First-principles data

We ran MACE-MPA-0 (machine-learned potential) on GaInSTe (Pm) and found that its volume is 31 Å³/atom.

We ran DFT (PBEsol) on rhombohedral germanium(II) telluride and found that its computed smallest direct gap is 0.513 eV.

When Ta2LuLaO8 (P2) (same cell size and shape as YLuTa2O8) is calculated with DFT (PBEsol), the computed smallest direct gap is 4.056 eV.

We ran MACE-MPA-0 (machine-learned potential) on TiMg2SiO6 (R3) (+3% strain applied along the [0001] axis) and found that its volume is 10 Å³/atom.

When chalcopyrite magnesium silicon diphosphide is calculated with DFT (PBEsol), the mean electron mass is 0.35 m_e.

When Al4GaScN6 (Cm) is calculated with PET-MAD-S 1.6 (machine-learned potential), the volume is 11 Å³/atom.

Experimentally, unstrained BaTiO3 (Pm-3m) has a band gap of 3.41 eV (thermal gap from high-temperature equilibrium conductivity (above 600 C), conductivity minimum vs PO2). We ran rSCAN on cubic perovskite barium titanium oxide (-1.2% biaxial strain parallel to (111)) and found that its computed smallest direct gap is 2.228 eV.

We ran DFT (PBE) on YGe2NbO8 (I-4) and found that its energy of formation is -2.3 eV/atom.